Simulation summary

PET-OMat-S (machine-learned potential) predicts that Zr2Ti2W3N7 (zirconium titanium tungsten nitride) (space group R3m) (remark: without LO-TO splitting) has a highest-frequency Γ mode without LO–TO splitting of 569 cm-1.